## RbAu3Br4 in C2/m
r²SCAN+rVV10 results
calculated density: 6.89 g/cm3
cohesive energy of the solid: 2.79 eV atom⁻¹